First-principles data

- CaZnN [P4/nmm, tetragonal]: GGA-PBEsol net magnetic moment 0.00 μB per atom
- Sr2SiSe3S [P21]: r2SCAN meta-GGA net magnetic moment 0.00 μB per atom
- LuRhH₆ [F4̄3m, cubic]: r2SCAN meta-GGA net magnetic moment 0.00 μB per atom
- La3SnSb [Cmmm]: r2SCAN+rVV10 net magnetic moment 0.00 μB per atom
- Li2Be2SiTe5 [C2]: r2SCAN meta-GGA net magnetic moment 0.00 μB per atom
- pyrochlore cadmium pyrotantalate: r2SCAN meta-GGA net magnetic moment 0.00 μB per atom
- LiUCl6 [R-3]: r2SCAN+rVV10 (remark: the magnetic order is undecided) net magnetic moment 0.12 μB per atom
- Sr₄Ge₄SeS₇ [P2₁, monoclinic]: r2SCAN+rVV10 net magnetic moment 0.00 μB per atom
- TaPtSi [Pnma, orthorhombic]: r2SCAN meta-GGA net magnetic moment 0.00 μB per atom
- Ti₂Au₃Cd₂ [I4/mmm, tetragonal]: r2SCAN+rVV10 net magnetic moment 0.00 μB per atom
- BaCaZr₂O₆ [R3, rhombohedral]: DFT-LDA net magnetic moment 0.00 μB per atom
- Zn₃SeS₂ [R3m, rhombohedral]: r2SCAN meta-GGA net magnetic moment 0.00 μB per atom
- NaRa [Pm3̄m, cubic]: r2SCAN meta-GGA net magnetic moment 0.00 μB per atom
- BaAcTe₄ [P4mm, tetragonal]: r2SCAN+rVV10 net magnetic moment 0.00 μB per atom
- TiSiTe [I4/mmm]: r2SCAN+rVV10 net magnetic moment 0.00 μB per atom
- LaCuGe3 [I4mm]: r2SCAN meta-GGA net magnetic moment 0.00 μB per atom
- RhAsS [Pca2₁, orthorhombic]: r2SCAN meta-GGA net magnetic moment 0.00 μB per atom
- Cs3Rh6Bi2As4 [I4/mmm]: r2SCAN meta-GGA net magnetic moment 0.00 μB per atom
- BaTe₂Br [Cmcm, orthorhombic]: r2SCAN+rVV10 net magnetic moment 0.00 μB per atom
- SbB₃O₆ [C2, monoclinic]: HSE06 hybrid DFT net magnetic moment 0.00 μB per atom
- Y₂Ru₂Ge [Immm, orthorhombic]: r2SCAN meta-GGA net magnetic moment 0.00 μB per atom
- V₂B₂P [P6̄m2, hexagonal]: r2SCAN meta-GGA net magnetic moment 0.00 μB per atom
- AcSbO [P4/nmm, tetragonal]: r2SCAN+rVV10 net magnetic moment 0.00 μB per atom
- MgCd(SCN)4 [P21]: r2SCAN meta-GGA net magnetic moment 0.00 μB per atom
- BaAu₂H [P6̄m2, hexagonal]: r2SCAN meta-GGA net magnetic moment 0.00 μB per atom
- Nb₂B₂C [P6₃/mmc, hexagonal]: r2SCAN+rVV10 net magnetic moment 0.00 μB per atom
- B1 yttrium bismuthide: r2SCAN+rVV10 net magnetic moment 0.00 μB per atom
- TlAgSb₂Te₄ [R3̄m, rhombohedral]: r2SCAN meta-GGA net magnetic moment 0.00 μB per atom
- perovskite strontium cerate: r2SCAN meta-GGA net magnetic moment 0.00 μB per atom
- LiSi₂P₃ [Cc, monoclinic]: r2SCAN+rVV10 net magnetic moment 0.00 μB per atom
- Th₄C₃N [Pm3̄m, cubic]: r2SCAN meta-GGA net magnetic moment 0.00 μB per atom
- BeZrTe [I4/mmm, tetragonal]: r2SCAN+rVV10 net magnetic moment 0.00 μB per atom